Calculated properties

With MACE-MPA-0 (machine-learned potential), we obtain for half-Heusler NbRuSb (F-43m) (-3.6% biaxial strain in the (001) plane, other dimensions held) an energy relative to the unstrained cell of 96.81 meV/atom and a mean in-plane stress, positive in tension of -23.88 GPa. With DFT-LDA, we obtain for rhombohedral BN (-2% uniaxial strain along [11-20]) an energy relative to the unstrained cell of 9.795 meV/atom and a uniaxial stress, positive in tension of -18.17 GPa. With PET-OMat-S (machine-learned potential), we obtain for rock-salt ScN (Fm-3m) (+1.5% biaxial strain in the (110) plane) an energy relative to the unstrained cell of 7.080 meV/atom and a mean in-plane stress, positive in tension of 6.433 GPa. Calculations on ordered AgBTe0.5SSe0.5 (C2) (+2.4% biaxial strain in the (001) plane) with GGA-PBEsol yield an energy relative to the unstrained cell of 6.570 meV/atom and a mean in-plane stress, positive in tension of 2.362 GPa. Calculations on InSc2N3 (Immm) (+0.8% biaxial strain in the (010) plane) with PET-MAD-S 1.6 (machine-learned potential) yield an energy relative to the unstrained cell of 1.764 meV/atom and a mean in-plane stress, positive in tension of 2.882 GPa. With r2SCAN meta-GGA, we obtain for MgCu2SiS4 (I-42m) (+1.5% biaxial strain in the (001) plane) an energy relative to the unstrained cell of 2.527 meV/atom and a mean in-plane stress, positive in tension of 1.439 GPa. Calculations on ordered Sc0.25Ga0.25Al0.5N (P3m1) (-1% uniaxial strain along [0001]) with mBEEF yield an energy relative to the unstrained cell of 0.941 meV/atom and a uniaxial stress, positive in tension of -2.365 GPa. Calculations on Mg2Pb3S3Se2 (R-3m) (+1% biaxial strain in the (10-10) plane) with MACE-MPA-0 (machine-learned potential) yield an energy relative to the unstrained cell of 1.299 meV/atom and a mean in-plane stress, positive in tension of 0.842 GPa. With GGA-PBEsol, we obtain for rock-salt AgCl (Fm-3m) (+0.8% uniaxial strain along [111]) an energy relative to the unstrained cell of 0.056 meV/atom and a uniaxial stress, positive in tension of 0.112 GPa. With DFT-LDA, we obtain for Rb2ZnGeSe4 (I-42m) (-3% biaxial strain in the (100) plane) an energy relative to the unstrained cell of 11.30 meV/atom and a mean in-plane stress, positive in tension of -2.387 GPa. Calculations on BeS (P42/mnm) (-0.5% uniaxial strain along [001]) with SevenNet-l3i5 (machine-learned potential) yield an energy relative to the unstrained cell of 0.184 meV/atom and a uniaxial stress, positive in tension of -0.777 GPa. With DFT-LDA, we obtain for SnSrK2Te4 (I-42m) (-1.5% uniaxial strain along [100]) an energy relative to the unstrained cell of 0.861 meV/atom and a uniaxial stress, positive in tension of -0.539 GPa. Calculations on ordered Al2Se1.5S1.5 (Cm) (+1% uniaxial strain along [001]) with r2SCAN+D3(BJ) yield an energy relative to the unstrained cell of 0.719 meV/atom and a uniaxial stress, positive in tension of 1.091 GPa. Calculations on CaHgO2 (R-3m) (+3% uniaxial strain along [11-20]) with GGA-PBEsol yield an energy relative to the unstrained cell of 3.345 meV/atom and a uniaxial stress, positive in tension of 2.125 GPa. With r2SCAN meta-GGA, we obtain for AlGaScN3 (Imm2) (+0.75% uniaxial strain along [010]) an energy relative to the unstrained cell of 0.409 meV/atom and a uniaxial stress, positive in tension of 1.918 GPa. Calculations on HgLi2SiSe2Te2 (Fmm2) (+1.2% shear strain between [010] and [100]) with PET-MAD-S 1.6 (machine-learned potential) yield an energy relative to the unstrained cell of 0.095 meV/atom and a shear stress of 0.102 GPa. Calculations on Zn2Mg2SeTe3 (R3m) (+1% uniaxial strain along [11-20]) with GGA-PBEsol yield an energy relative to the unstrained cell of 0.451 meV/atom and a uniaxial stress, positive in tension of 0.499 GPa. Calculations on In2GaP3 (I-4m2) (-1.5% biaxial strain in the (001) plane) with GGA-PBEsol yield an energy relative to the unstrained cell of 3.548 meV/atom and a mean in-plane stress, positive in tension of -1.598 GPa. Calculations on Zn3CuTe4 (P-43m) (+1% biaxial strain in the (110) plane) with HSE06 hybrid DFT yield an energy relative to the unstrained cell of 1.275 meV/atom and a mean in-plane stress, positive in tension of 0.643 GPa. With GGA-PBEsol, we obtain for ordered In0.5Al0.5Sb (P-4m2) (+2% biaxial strain in the (001) plane, other dimensions held) an energy relative to the unstrained cell of 7.473 meV/atom and a mean in-plane stress, positive in tension of 1.987 GPa. Calculations on La2SeF2Cl2 (R-3m) (+2.4% uniaxial strain along [1-100]) with DFT-LDA yield an energy relative to the unstrained cell of 3.995 meV/atom and a uniaxial stress, positive in tension of 2.442 GPa. With PET-OMat-S+D3(BJ) (machine-learned potential), we obtain for Al3NP2 (P3m1) (-3% biaxial strain in the (0001) plane, other dimensions held) an energy relative to the unstrained cell of 21.98 meV/atom and a mean in-plane stress, positive in tension of -7.399 GPa. With PET-MAD-S 1.6 (machine-learned potential), we obtain for Si2CGe (Pmm2) (-0.75% uniaxial strain along [010]) an energy relative to the unstrained cell of 0.455 meV/atom and a uniaxial stress, positive in tension of -1.256 GPa. Calculations on Hf2GeS4Se2 (Cm) (-0.5% uniaxial strain along [010]) with SevenNet-0+D3(BJ) (machine-learned potential) yield an energy relative to the unstrained cell of 0.153 meV/atom and a uniaxial stress, positive in tension of -0.464 GPa.